r²SCAN gives a-(ZnO)0.54(In2O3)0.248(Ga2O3)0.212 (remark: a learned potential made the glass) a static relative permittivity of 13.7.
r²SCAN with HSE06's shift gives a-Ge17As20Te6Se57 (remark: a learned potential made the glass) an index of refraction at 1550 nm of 2.709.
r²SCAN with HSE06's shift gives a-(HfO2)0.78(Sc2O3)0.134(Al2O3)0.085 (remark: a learned potential made the glass) a theoretical Tauc-plot optical bandgap of 5.54 eV and an index of refraction at 633 nm of 2.043.
r²SCAN+rVV10 gives a-(La2O3)0.353(TiO2)0.331(ZrO2)0.23(Sc2O3)0.086 (remark: a learned potential made the glass) a mass density (ρ) of 5.473 g/cc, a modulus of elasticity of 97.2 GPa, an average coordination number of the cations of 6.41, an average nearest-neighbor bond length of 2.289 Å and an energy of formation from the elements of -3.68 eV per atom.